DFT results

compound; system; theory; remark; ⁶⁹Ga quadrupolar coupling constant C_Q [MHz]; EFG asymmetry parameter η
wurtzite GaN; iridium in an interstitial position, charge 0, spin 1/2, about Cs symmetry, nucleus: Ga with 4 N at 1.91 to 2.06 Å and 1 Ir at 2.43 Å, 2.43 Å from the atom with the most spin, mean of 2 alike; HSE06; the sign means little, as η is near 1; 26.6; 0.91